DFT results

* trigonal RbK2CmV2O8 (P-3m1): r²SCAN electron effective mass for density of states calculations 2.7 m₀, effective density of states for electrons at room temperature 1.1e+20 per cm³, energy difference from the first conduction band to the next with the same spin 0.00 eV, effective mass (holes) 9.5 m₀, m_h* (DOS) 12 m₀, VB effective density of states at room temperature 9.9e+20 per cm³
* orthorhombic In4IrRhY2 (Amm2): r²SCAN volume per atom 21.7 A^3/atom
* tetragonal NiMoHf2 (P4/mmm): r²SCAN 400–700 nm absorption cross section per volume of a sphere in water in the small-particle limit 14 μm²/μm³, 700–1350 nm absorption cross section per volume of a sphere in water in the small-particle limit 5.1 μm²/μm³
* K4CaUSi4O14 (P-4n2): r²SCAN hole effective mass in the ab plane 14 m₀, effective mass of holes in the c direction 48 m₀
* tetragonal Pt2CoFe (P4/mmm): r²SCAN ω_p 6.39 eV, v_F,rms 7.06 ×10⁵ m/s, resistivity–mean free path product (ρλ) 10.5 ×10⁻¹⁶ Ω m², minimum plasma frequency 6.35 eV, ω_p,max 6.48 eV, ρλ product along the best axis 9.56 ×10⁻¹⁶ Ω m²
* trigonal ThKRbCl6 (P-31c): r2SCAN+rVV10 ΔE(VB1–VB2) 0.00 eV
* Cs3Ge2Cl7 (I4/mmm): r2SCAN+rVV10 shifted to the HSE06 gap long-wavelength refractive index 2.11, ion-clamped dielectric constant 4.47, real refractive index (589 nm) 2.29, static electronic birefringence 0.192, refractive-index anisotropy at 589 nm 0.292, energy at which direct absorption first reaches 1 per micrometre 1.82 eV
* orthorhombic TaNa2KS4 (Pmn21): r2SCAN+rVV10 K 3p orbital occupancy per atom 6.0, mean energy of the filled potassium 3p states measured from the valence band edge -12.68 eV, Ta 5d orbital occupancy per atom 3.6, S 3p orbital occupancy per atom 4.9, mean energy of the filled sulfur 3p states measured from the valence band edge -1.51 eV
* orthorhombic Ga2RuCa2 (Immm): r²SCAN Ru 4d orbital occupancy per atom 7.7, normalized first moment of the occupied Ru 4d projected density of states about E_F -1.64 eV, Ga 4s orbital occupancy per atom 1.4, normalized first moment of the occupied Ga 4s projected density of states about E_F -6.30 eV, Ga 4p orbital occupancy per atom 2.5, normalized first moment of the occupied Ga 4p projected density of states about E_F -2.19 eV
* monoclinic ordered Hf0.5Ti1.5Nb (C2/m): r²SCAN density of states at the Fermi level 1.28 per eV per atom
* tetragonal ZnPbRb2O4 (I-4): r²SCAN electron effective mass for density of states calculations 0.42 m₀, effective density of states for electrons at room temperature 6.7e+18 per cm³, energy separation to the next conduction band 4.45 eV, effective mass (holes) 1.6 m₀, m_h* (DOS) 1.6 m₀, VB effective density of states at room temperature 5e+19 per cm³
* tetragonal Ga4Cu3PdSr2 (P-4m2): r²SCAN nearest-neighbour Cu–Ga distance 2.50 Å, nearest-neighbour Pd–Ga distance 2.50 Å, nearest-neighbour Sr–Cu distance 3.28 Å